First-principles data

SrAu2In2 [Pnma]
functional: r²SCAN
remark: metallic, and in good metals electrons carry most of the heat
B/G ratio: 3.14
longitudinal acoustic velocity: 3.10 km/s
transverse sound velocity: 1.47 km/s
average acoustic velocity: 1.65 km/s
Debye temperature θ$_{D}$: 169 K
lower limit of lattice thermal conductivity: 0.40 W m⁻¹ K⁻¹

NbZrSc$_{2}$O [No. 123]
functional: r²SCAN
remark: metallic, and in good metals electrons carry most of the heat
B/G ratio: 1.87
longitudinal acoustic velocity: 6.22 km/s
transverse sound velocity: 3.47 km/s
average acoustic velocity: 3.87 km/s
Debye temperature θ$_{D}$: 444 K
lower limit of lattice thermal conductivity: 1.1 W m⁻¹ K⁻¹

Ba2Ni4Ga3Sn [P-4m2]
functional: r²SCAN
remark: metallic, and in good metals electrons carry most of the heat
B/G ratio: 3.01
longitudinal acoustic velocity: 3.51 km/s
transverse sound velocity: 1.69 km/s
average acoustic velocity: 1.89 km/s
Debye temperature θ$_{D}$: 208 K
lower limit of lattice thermal conductivity: 0.52 W m⁻¹ K⁻¹

ZrIn$_{3}$Y$_{3}$Te$_{8}$ [No. 166]
functional: r²SCAN+rVV10
remark: metallic, and in good metals electrons carry most of the heat
B/G ratio: 1.29
longitudinal acoustic velocity: 3.21 km/s
transverse sound velocity: 1.98 km/s
average acoustic velocity: 2.19 km/s
Debye temperature θ$_{D}$: 201 K
lower limit of lattice thermal conductivity: 0.38 W m⁻¹ K⁻¹

Al$_{7}$Mg$_{12}$Ca$_{2}$ [No. 147]
functional: r²SCAN
remark: metallic, and in good metals electrons carry most of the heat
B/G ratio: 1.69
longitudinal acoustic velocity: 6.33 km/s
transverse sound velocity: 3.64 km/s
average acoustic velocity: 4.04 km/s
Debye temperature θ$_{D}$: 432 K
lower limit of lattice thermal conductivity: 0.98 W m⁻¹ K⁻¹

Mn3Fe [Pmmm]
functional: r²SCAN
remark: metallic, and in good metals electrons carry most of the heat
B/G ratio: 1.55
longitudinal acoustic velocity: 4.77 km/s
transverse sound velocity: 2.81 km/s
average acoustic velocity: 3.12 km/s
Debye temperature θ$_{D}$: 392 K
lower limit of lattice thermal conductivity: 1.0 W m⁻¹ K⁻¹

Nb4W3Rh [Pmmm]
functional: r²SCAN
remark: metallic, and in good metals electrons carry most of the heat
B/G ratio: 2.69
longitudinal acoustic velocity: 5.30 km/s
transverse sound velocity: 2.64 km/s
average acoustic velocity: 2.96 km/s
Debye temperature θ$_{D}$: 346 K
lower limit of lattice thermal conductivity: 0.90 W m⁻¹ K⁻¹

Zn$_{2}$Rh$_{3}$Si [No. 65]
functional: r²SCAN
remark: metallic, and in good metals electrons carry most of the heat
B/G ratio: 2.29
longitudinal acoustic velocity: 5.84 km/s
transverse sound velocity: 3.07 km/s
average acoustic velocity: 3.43 km/s
Debye temperature θ$_{D}$: 435 K
lower limit of lattice thermal conductivity: 1.2 W m⁻¹ K⁻¹